Computed values

Within DFT-r2SCAN, Hf$_{4}$NbIn$_{3}$ (P4/mmm, no. 123) is found to have a volume of 21 A^3/atom.
Na4Sc3VO8 (R-3m) was studied in r2SCAN+U shifted to the HSE06 gap, where its lowest photon energy with direct absorption coefficient α$_{dir}$ ≥ 1 μm⁻¹ equals 3.28 eV, its calculated absorption threshold measured from the band-gap energy equals 0.24 eV, its lowest photon energy with direct absorption coefficient α$_{dir}$ ≥ 10 μm⁻¹ equals 5.55 eV, its direct-transition absorption coefficient α(589 nm) equals 0.00 per μm and its η$_{max}$ of an ideal 0.5 μm thick solar cell (direct transitions only) equals 0.6 %.